First-principles data

* Mn2FeCo3P3 [#38]: GGA-PBEsol average distance from Fe to its 11 nearest neighbors 2.520 angstrom